According to r2SCAN meta-GGA, ScIn3S6 (P2_1/m) has a volume of 21 Å³/atom. At the DFT (PBEsol) level, zinc-blende beryllium polonide shows a volume of 25 Å³/atom. According to DFT (PBEsol), ScIrRuAs2 (F222) has a volume of 17 Å³/atom. At the r2SCAN meta-GGA level, SnSi (P63/mmc) shows a volume of 27 Å³/atom. At the r2SCAN meta-GGA level, MgYPt2Si2 (P-3m1) shows a volume of 17 Å³/atom. At the MACE-MPA-0 (machine-learned potential) level, HfTi3Ni4Si4 (P-43m) shows a volume of 15 Å³/atom. According to DFT (PBEsol), MgAgCl3 (R-3) has a volume of 22 Å³/atom. According to r2SCAN meta-GGA, In8Bi3P5 (C2) has a volume of 32 Å³/atom. According to PET-OMat-S (machine-learned potential), Mg3Hf2ZrN6 (C2/m) has a volume of 11 Å³/atom. At the SevenNet-l3i5 (machine-learned potential) level, PbTa2V2O11 (R-3m) shows a volume of 16 Å³/atom. At the r2SCAN meta-GGA level, HfZrCSi (P4/mmm) shows a volume of 16 Å³/atom. According to DFT-LDA, magnesium germanium phosphide (MgGeP2) (Fdd2) has a volume of 21 Å³/atom. At the r2SCAN meta-GGA level, Ti6Fe2CoIr3 (I4mm) shows a volume of 14 Å³/atom. At the DFT (PBEsol) level, InAu2Bi (Cm) shows a volume of 24 Å³/atom. At the EAM (force field) level, Ag4Au5Cu6 (R3) shows a volume of 16 Å³/atom. According to DFT (PBEsol), Y6PbGe3Si4 (P1) has a volume of 21 Å³/atom. According to rev-vdW-DF2, PtPdS4 (C2/m) has a volume of 20 Å³/atom. At the HSE03+SOC level, CaMgGe (Pnma) shows a volume of 23 Å³/atom. According to PET-MAD-S 1.6 (machine-learned potential), Pd6Zn2B (Fm-3m) has a volume of 14 Å³/atom. At the mBEEF level, Y6Au4AlGa (I4/mmm) shows a volume of 23 Å³/atom. At the PET-OMat-S (machine-learned potential) level, V5RhPt4 (P4/mmm) shows a volume of 14 Å³/atom. According to r2SCAN meta-GGA, Y4CoNi2Ga (Pmm2) has a volume of 21 Å³/atom. At the DFT (PBEsol) level, AlInO3 (C2/m) shows a volume of 12 Å³/atom. At the MACE-MPA-0 (machine-learned potential) level, CaCdNb4O12 (C2/m) shows a volume of 14 Å³/atom.